{"formula": "elementary step Al(Me-amd)(CH3)2* → Al(CH3)2* + Me-amd* on the Al-terminated NiAl(100) surface", "case": "Me-amd: N,N'-dimethylacetamidinate", "xc": "r²SCAN+rVV10//rev-vdW-DF2", "remark": "the same calculation in rev-vdW-DF2 missed its lab check; the barrier may be far too high, as the path may not begin at the reactant's lowest pose", "activation barrier relative to the adsorbed reactant [eV]": 0.88, "apparent activation energy relative to the gas-phase reactant [eV]": -2.46}
{"formula": "(0001) face of beta-Si3N4 carrying 6.0 NH2 sites and 6.0 NH sites per nm²", "case": "band of the wag of NH2 bonded to Hf and Si (mixed with the twist of NH2 bonded to Hf and Si; the higher in wavenumber of 2 such; one mode per cell) at the reacting site before the step N-HfCl(NH2)2* + NH3 → N-Hf(NH2)3* + HCl (earlier: HfCl4 binds at N-H and loses Cl as HCl, then NH3 replaces the grafted group's Cl with NH2, releasing HCl (twice)), in-plane cell area of 1.5 nm²", "xc": "rev-vdW-DF2", "remark": "not checked against measurements", "surface-normal component of the infrared intensity per cell [km/mol]": 17}